DFT results

PET-MAD-S 1.6 (machine-learned potential) run on SnCd2S2Te (space group P3m1) finished: bulk elastic modulus = 56 GPa
PET-MAD-S 1.6+D3(BJ) (machine-learned potential) run on RuN3O3Br (space group P6_3mc) finished: Hill shear modulus = 7.26 GPa, VRH-averaged elastic modulus E = 17.80 GPa, elastic constant C11 = 22.37 GPa, elastic constant C12 = 6.42 GPa, elastic constant C13 = 2.36 GPa, elastic constant C33 = 30.90 GPa